Simulation summary

SiO2(101) (α-cristobalite, 4.9 single silanols/nm²), band of the torsion of OH bonded to Hf (one mode per cell) at the reacting site before the step Hf-O-H* + TiCl4 → Hf-O-TiCl3* + HCl (earlier: HfCl4 binds at O-H and loses Cl as HCl, then H2O replaces the grafted group's Cl with OH, releasing HCl (three times)), in-plane cell area of 1.6 nm² | r2SCAN+rVV10 (remark: such values missed their lab check in r2SCAN+rVV10; less sure, as it couples to atoms that were held) | harm. freq.: 429 cm-1 | harmonic freq. (deuterated, H → D): 327 cm-1